Simulation summary

We ran LDA on the (110) facet of Ag8Ga (space group No. 139) (12.1 Å thick layer) and found that its work function φ is 4.59 eV.
When fluorite plutonium(IV) oxide is calculated with PBEsol (remark: doubtful), the near-Fermi-level density of states (DOS, window half-width ≈ 0.4 eV) is 1.139 states/eV per atom and the spin polarisation near the Fermi level is 100 %.
We ran PBEsol+DMFT on RhAl2 (space group I4/mmm) and found that its largest long-lived d-shell local moment in the paramagnetic state is 0.031 μB, its maximum short-time (τ = 0) d-shell moment is 1.119 μB and its mass enhancement factor is 1.064.
We ran r2SCAN on the (010) facet of HgSnS (space group No. 11) (6.0 Å thick layer) (remark: doubtful) and found that its ionization potential is 5.02 eV.
When copper-site titanium in stannite copper zinc tin sulfide (on 1 of 8 sublattice sites) is calculated with PBEsol+DMFT, the largest long-lived d-shell local moment in the paramagnetic state is 1.756 μB and the maximum short-time (τ = 0) d-shell moment is 2.073 μB.
When Nb2AlCo5 (space group No. 21) is calculated with PBEsol, the near-Fermi-level density of states (DOS, window half-width ≈ 0.4 eV) is 1.046 states/eV per atom, the spin polarisation near the Fermi level is -23.10 %, the largest atomic spin magnetic moment is 0.751 μB and the mixing energy relative to NbAl3 and NbCo3 in the I4/mmm structure is -32.62 meV per atom.
When Sr2Pd3AuGa4 (space group No. 115) is calculated with HSE06, the near-Fermi-level density of states (DOS, window half-width ≈ 0.4 eV) is 0.423 states/eV per atom.
We ran BLYP on neutral titanium on the zinc site in Sc2TiZnN (space group No. 123) (30-atom host supercell) and found that its near-Fermi-level density of states (DOS, window half-width ≈ 0.4 eV) is 0.803 states/eV per atom.
When FePd4Co4 (space group C2/m) is calculated with r2SCAN, the near-Fermi-level density of states (DOS, window half-width ≈ 0.4 eV) is 0.660 states/eV per atom, the spin polarisation near the Fermi level is -66.73 % and the largest atomic spin magnetic moment is 3.295 μB.
When the neutral manganese vacancy in Mn2Cr3AlSe8 (space group No. 166) (28-atom cell, μi = μi(pure element)) is calculated with r2SCAN, the formation energy E_f is 2.74 eV.
When neutral aluminum on the phosphorus site (site 2 of 2) in GaAl5N4P2 (space group No. 8) (24-atom cell, μi = μi(pure element)) is calculated with BLYP (remark: doubtful: it includes the strain energy of another functional's geometry), the formation energy E_f is 4.02 eV.
We ran PET-OMat-S (machine-learned potential) on carbon-site phosphorus (next to 3 Nb and 3 Zr) in ZrNb3Al2C2 (space group No. 156) (on 1 of 8 sublattice sites) and found that its substitution energy is 1.02 eV.